Computed values

formula, system, method, remark, segregation energy from an interstitial site in bulk W (negative if bound) (most stable site) [eV]
N at the Σ13 (510)[001] symmetric tilt grain boundary in bcc W, 0.77 nm² per solute atom, RPBE, the same calculation in r2SCAN missed its lab check, -2.51